Simulation summary

Formula; Space group; Case; Functional; Calculated widest gap near the Fermi level [eV]; Calculated gap between filled and empty levels [eV]
tetragonal Al1 As1 S2 Se2; P-4; Ge(As), 1 of 4 replaced; PBE+D3(BJ); 1.060; 0.000
orthorhombic ordered Ge1.5Si1.5N4; Imm2; -; DFT (PBE); 2.242; 2.242